At the DFT-r2SCAN level, Co substituting for Cr in WMo3CrC5 (space group Amm2) (1 in 5) shows a density of states within about 0.4 eV of the Fermi level of 0.257 states/eV per atom. According to DFT (LDA), Ni2PtSi3 (space group R3m) has a density of states within about 0.4 eV of the Fermi level of 0.413 states/eV per atom.